First-principles data

With r2SCAN+rVV10, we obtain for tricarbonyl(trimethylenemethane)ruthenium adsorbed on α-cristobalite SiO2(101) at a coverage of 4.9 Cl nm⁻² (1.63 nm² surface unit cell) a shortest O–Cl distance between the molecule and the surface (O in the molecule, Cl in the surface) of 3.18 Å and a net Bader charge of the adsorbed molecule of -0.02 e.